At the PET-OMAD-S (machine-learned potential) level, Nb3Mo2Ru [Cmmm] (-0.75% biaxial strain in the (001) plane) shows a volume of 15.8 Å³/atom. At the mBEEF level, trigonal Fe-Co-Ni compound Fe3Co2Ni5 [No. 156] shows a density of states within about 0.2 eV of the Fermi level of 0.849 states/eV per atom, a spin polarisation near the Fermi level of -68.19 % and a largest spin moment on one atom of 2.708 μB.